Simulation summary

Calculations on the β-Mo2N (001) surface (slab: large) with r²SCAN yield an adsorption energy of CO calculated with the r²SCAN functional of -1.73 eV.